4H-SiC, Si_C-Fᵢ pair, C site with quasi-cubic stacking, spin magnetic moments of 1 μB in the +2 charge state and 0 μB in the +1 charge state, with the +1 state in a metastable atomic configuration
functional: HISS
remark: one charge is never the lowest (negative U); such values missed their lab check
PL FWHM (0 K, electron capture, initial charge +2): 0.52 eV